{"formula": "NbMoGe4", "sg": "No. 12", "case": "vanadium incorporated on the molybdenum sublattice, on 1 of 6 sublattice sites", "xc": "DFT (PBEsol)", "electronic density of states near the Fermi level (within about 0.4 eV) [states/eV per atom]": 0.335}